{"compound": "gas-phase dissociative ionization e⁻ + c-C4H2F6 → C4H2F5 (SMILES F[C]1CC(F)(F)C1(F)F) + F⁺ + 2 e⁻", "system": "parent molecule: 1,1,2,2,3,3-hexafluorocyclobutane", "method": "B2GP-PLYP-D3(BJ)//ωB97X-D3(BJ)", "remark": "this method's mean absolute error is over its lab check's limit", "thermochemical threshold at 0 K [eV]": 22.33}
{"compound": "the gas-phase ion-pair formation e⁻ + AsH2Br → AsH2⁺ + Br⁻ + e⁻", "method": "B2GP-PLYP-D3(BJ)//ωB97X-D3(BJ)", "remark": "not checked against measurements", "thermochemical threshold at 0 K [eV]": 8.67}
{"compound": "gas-phase EI fragmentation Rh(SiH3)(CO) + e⁻ → [Rh(SiH3)]⁺ (rearrangement ion) + CO + 2e⁻", "method": "PBE0-D3(BJ)//ωB97X-D3(BJ)", "remark": "not checked against measurements", "thermochemical threshold at 0 K [eV]": 9.58}
{"compound": "the gas-phase dissociative ionization e⁻ + AlHI2 → AlI2 + H⁺ + 2 e⁻", "method": "CCSD(T)//ωB97X-D3(BJ)", "remark": "not checked against measurements", "thermochemical threshold at 0 K [eV]": 17.01}